Calculated properties

DFT-PBEsol gives InGa₄AlN₆ in Cm, monoclinic an electron effective mass of 0.18 electron masses.
revPBE predicts that ScGa₂AlN₄ in Pm, monoclinic ([010] axis strained uniaxially by -2%) has an electron effective mass of 0.28 electron masses.
PBE+D3(BJ) gives AsBiSe2Te in R3m (remark: doubtful: the gap is so narrow that the bands may be inverted) an electron effective mass of 0.14 electron masses.
DFT-PBEsol gives ordered Ge₀.₅Si₀.₅O₂ in Pmn2₁, orthorhombic (+2.4% equibiaxial strain in (001), other strain components zero) an electron effective mass of 0.32 electron masses.
DFT-PBE predicts that BaSrZr₂O₆ in Amm2, orthorhombic (shear strain of +2.25% between the [100] and [010] directions) has an electron effective mass of 0.54 electron masses.
DFT-PBEsol gives ScPO₄ in I4̄, tetragonal (remark: doubtful) an electron effective mass of 5.51 electron masses.
As measured, unstrained CuAlS2 (I-42d) has an electron mass of 0.12 m_e (single crystal, exciton reflectivity analysis). revPBE+D3(BJ) predicts that chalcopyrite CuAlS2 in I-42d (+1% uniaxial strain along [100]) has an electron effective mass of 0.21 electron masses.
DFT-PBE predicts that Ta₂O₅ in Cm, monoclinic ([001] axis strained uniaxially by +1.5%) has an electron effective mass of 2.30 electron masses.
vdW-DF2 gives K₂SbNbO₆ in Pm, monoclinic an electron effective mass of 0.25 electron masses.
DFT-PBEsol predicts that BaCaTi₂O₆ in P4/mmm, tetragonal ((001) plane strained biaxially by +1%) has an electron effective mass of 0.56 electron masses.
DFT-r2SCAN predicts that Na₂AgInF₆ in Fm3̄m, cubic has an electron effective mass of 0.51 electron masses.
Experimentally, unstrained C (diamond, Fd-3m) has an electron mass of 0.386 m_e (single crystal, conductivity, time-resolved cyclotron resonance). DFT (LDA) predicts that hexagonal diamond (C) ((0001) plane strained biaxially by +2%) has an electron effective mass of 0.38 electron masses.
DFT-PBEsol gives ordered Hf₀.₅Ti₀.₅O₂ in P4̄m2, tetragonal (remark: doubtful) an electron effective mass of 1.02 electron masses.
DFT-PBEsol predicts that YSc2InN4 in Cmme has an electron effective mass of 0.25 electron masses.
PBEsol+D3(BJ) predicts that ordered In₀.₅Ga₀.₅Se in R3m, rhombohedral has an electron effective mass of 0.07 electron masses.
RPBE predicts that InAlN2 in Cm (-3% uniaxial strain along [100]) has an electron effective mass of 0.15 electron masses.
DFT (LDA) gives La2GaScO6 in P4/mmm an electron effective mass of 0.58 electron masses.
r2SCAN+D3(BJ)-ATM predicts that Ba3ZrTi2O9 in Amm2 (+2% biaxial strain in the (001) plane) has an electron effective mass of 0.94 electron masses.
DFT-PBE gives Ruddlesden–Popper Sr₃Ti₂O₇ ([110] axis strained uniaxially by -0.8%) an electron effective mass of 0.61 electron masses.
DFT (LDA) gives LuZn₃PAs₂ in P6̄m2, hexagonal (+1% strain along the [0001] axis, no transverse cell relaxation) an electron effective mass of 0.09 electron masses.
DFT-r2SCAN gives ordered Si₀.₅Ge₂.₅N₄ in Pm, monoclinic ([001] axis strained uniaxially by +1.5%) an electron effective mass of 0.29 electron masses.
DFT-PBEsol predicts that rhombohedral BiFeO₃ in R3c, rhombohedral ((0001) plane strained biaxially by +0.75%) has an electron effective mass of 4.31 electron masses.
DFT-r2SCAN predicts that YNbO₄ in P4̄m2, tetragonal (remark: doubtful) has an electron effective mass of 0.69 electron masses.
DFT (LDA) predicts that Sr₂HfTiO₆ in Amm2, orthorhombic ((001) plane strained biaxially by -1.5%) (remark: doubtful: the differences between the cells may be largely numerical noise or rounding) has an electron effective mass of 2.44 electron masses.